| Compound | Symmetry | Case | Method | Remark | Result |
|---|---|---|---|---|---|
| TbNbO4 | P2/c | - | r2SCAN+rVV10 | - | density ρ 7.16 g cm⁻³; E_hull (compound itself excluded from the hull) -119 meV atom⁻¹ |
| Ba24FeZr5O36 | P1 | - | r²SCAN | the magnetic order is undecided | magnetization M 0.1 Bohr magnetons per atom |
| Ti4InN2 | Cmcm | (0 2 3) face | r²SCAN | - | specific surface energy 1.8 J/m^2 |
| Dy2TlN | P63/mmc | - | r²SCAN | 4f moments left out | magnetization M 0.0 Bohr magnetons per atom |
| Ti8AlC4 | P6_3/mmc | - | r²SCAN | - | calculated bandgap energy 0.0 eV |
| Sr8Bi5As | I-4 | - | r2SCAN+rVV10 | - | modulus of rigidity 16 GPa; modulus of elasticity 41 GPa |
| Fe3Pd4 | I4/mmm | - | r²SCAN | - | magnetization M 1.5 Bohr magnetons per atom |
| Zn2BeO3 | Imm2 | - | r²SCAN | - | modulus of rigidity 65 GPa; modulus of elasticity 174 GPa |
| orthorhombic CaHfO3 | Pnma | - | HSE | - | magnetization M 0.0 Bohr magnetons per atom |
| SrSi2O5 | Cmce | - | HSE06 with spin-orbit coupling where it matters, at 300 K | - | n-type DOS effective mass m_d* at the HSE06 level 0.44 mₑ |
| SiTeS | P21/c | - | r²SCAN | - | density ρ 3.32 g cm⁻³; E_hull (compound itself excluded from the hull) 24 meV atom⁻¹; cohesive energy 3.71 eV per atom |
| ordered Ge0.75Si0.25 | P-4m2 | - | r²SCAN | - | bulk elastic modulus 78 GPa |
| alpha-Al2O3 | R-3c | - | TASK | - | calculated TASK lowest direct band gap minus fundamental band gap 0.00 eV |
| Ag16AlB15Se32 | I-4 | - | r2SCANh | - | calculated bandgap energy 2.7 eV |
| Rh2Cd2B | Cmcm | (0 4 1) face | r²SCAN | - | specific surface energy 1.1 J/m^2 |
| LiHg2GaS4 | I-42m | - | r2SCAN+rVV10 | - | donor level depth E_C − E_D (hydrogenic model) 14.1 meV; hydrogenic donor radius 36.8 Å; static permittivity ε_s in the screened Coulomb potential of a point charge 14.0 |